Simulation summary

Compound	Symmetry	Case	Theory	Remark	Result	measured
Ti3Pd7	C2/m	-	GGA-PBEsol	-	bulk modulus 199 GPa	-
NiCu2AgAl	Pm	-	GGA-PBEsol	-	energy of formation 0.07 eV per atom	-
β′-MoO3	P21/c	-	DD-RSH-CAM	-	calculated widest gap near the Fermi level 3.565 eV; calculated gap between filled and empty levels 3.565 eV	MoO3 (Pnma): band gap 2.9 eV (direct)
MnPdP	P4/nmm	(100) surface, 3.6 Å film	HSE	doubtful: it includes the strain energy of another functional's geometry	surface energy 0.49 J/m²	-
C1 N2 Zr8	C2/m, monoclinic	(010) slab, film 7.7 angstroms in thickness	HSE	doubtful: it includes the strain energy of another functional's geometry	surface energy 1.96 J/m²	-
Co3Si	-	(100) film, about 8 Å thick, with Ni for the outermost Co	HSE	doubtful	work function 4.45 eV	-
Al5 Co1	P-3m1, trigonal	(11-20) slab, film 8.4 angstroms in thickness	HSE	doubtful: it includes the strain energy of another functional's geometry	surface energy 1.22 J/m²	-
Hf3 Mg1 Pt2	Pmc2_1, orthorhombic	(110) slab, film 7.8 angstroms in thickness	r²SCAN	-	density of states within about 0.2 eV of the Fermi level 0.762 states/eV per atom	-
bismuth antimonide	R3m, rhombohedral	-	PET-OMAD-S (machine-learned potential)	-	volume 32.3 Å³ per atom	-
C1 In2 Y6	Fm-3m, cubic	(111) slab, film 16.8 angstroms in thickness	HSE	-	density of states within about 0.2 eV of the Fermi level 0.572 states/eV per atom	-
Co1 Mo4 Ta5	-	(110) film, roughly 9 angstroms thick	r²SCAN	-	density of states within about 0.2 eV of the Fermi level 0.781 states/eV per atom	-
Ag2 Al2 Co1	I4mm, tetragonal	In substituting for Al (12-fold site), sublattice concentration 1/10	r²SCAN	-	substitution energy 0.34 eV	-